| compound | system | method | remark | result |
|---|---|---|---|---|
| alpha-quartz SiO₂ | Ga_Si-C_O pair, charge -1, spin 1, about C1 symmetry, nucleus: Si with 3 O at 1.62 to 1.63 Å and 1 C at 1.77 Å, 1.77 Å from the atom with the most spin | PBEsol on HSE06 geometries | the isotropic part lacks core polarization | Fermi-contact hyperfine coupling a for silicon-29 16.6 MHz; anisotropic HF interaction constant b for ²⁹Si (defined by A∥ = a + 2b) 1.92 MHz |
| a-InGaZnO₄ at a low density of 5.24 g/cm³ | Ga atom (bonded to 4 O at 1.82 to 1.87 Å) (the lower in coupling of 2 such), no defects, quench #8 | r2SCAN with semicore states | such values missed their lab check; a learned potential made the glass | ⁷¹Ga QCC (C_Q) -15.1 MHz |
| amorphous indium-gallium oxide (2:1 In:Ga) | O atom (bonded to 2 In and 2 Ga at 2.00 to 2.19 Å), no defects, quench #2 | r2SCAN with semicore states | such values missed their lab check; a learned potential made the glass | ¹⁷O quadrupolar coupling constant C_Q -2.51 MHz |
| isolated Al adatom at a close-packed step of the Al(100) surface | - | transition-state theory on PBEsol with r2SCAN+rVV10's prefactor | the same calculation in r2SCAN+rVV10 missed its lab check on barriers; the prefactor is assumed, and may be tenfold off | step-edge exchange rate per path for adatom descent at 25 °C 2.9e+07 s⁻¹; step-edge exchange rate per path for adatom descent at 100 °C 3.6e+08 s⁻¹; step-edge exchange rate per path for adatom descent at 250 °C 6.4e+09 s⁻¹; step-edge exchange rate per path for adatom descent at 400 °C 3.2e+10 s⁻¹ |
| near-interface Si dangling bond with three Si back-bonds at HfSiO₄/Si(001) | depth 0.7 Å in the Si, upper (001) face against HfSiO₄, interface 1 | hybrid DFT (HSE06) | one site in one model | total spin moment in charge state -1 0.00 μB; Si–Si bond length, the shortest bond of the Si atom, in charge state -1 2.355 Å; Q(Si) from IAO analysis, charge state -1 -0.29 e |
| the intermediate in the aqueous cleavage of the Ga-N bond of GaCl2(H2O)-NH2 (a cluster model of GaN) by HBr | 3 further explicit waters, etchant at 1 mol/L, its parts already together, a path on which the metal first binds the new group; at this point: with the bond whole and a new group other than water on the metal | ωB97M-V/SMD//B3LYP-D4 | - | Wiberg bond index of the Ga–N bond to the leaving group 0.51; charge of the central Ga in Knizia's intrinsic atomic orbital scheme 0.84 e; IAO charge q(N) of the leaving atom -0.79 e; Ga–Br Wiberg index for the newly created bond 0.90 |
| electron-induced fragmentation of a free Mg(O₂CH)₂ molecule into Mg(O₂CH) + O₂CH⁺ + 2e⁻ with the ion in a rearranged structure | - | B2GP-PLYP-D3(BJ)//ωB97X-D3(BJ) | not checked against measurements | 0 K thermochemical threshold energy 13.11 eV |
| clean (111) facet of Cu | inhibitor layer of butylphosphonic acid (bound by BuPO3H2 → PC4H10O3* + ½ H2), supercell area of 1.48 nm² | r2SCAN+rVV10 | this method missed its lab check on layers' densities and losses | reaction energy per newly adsorbed molecule as the surface density rises from 0 to 0.7 molecules/nm² -1.50 eV; reaction energy per newly adsorbed molecule as the surface density rises from 0.7 to 1.3 molecules/nm² -1.90 eV; reaction energy per newly adsorbed molecule as the surface density rises from 1.3 to 2 molecules/nm² -2.32 eV; reaction energy per newly adsorbed molecule as the surface density rises from 2 to 2.7 molecules/nm² -1.86 eV; reaction energy per newly adsorbed molecule as the surface density rises from 2.7 to 3.4 molecules/nm² -1.74 eV; reaction energy per newly adsorbed molecule as the surface density rises from 3.4 to 4 molecules/nm² -1.80 eV |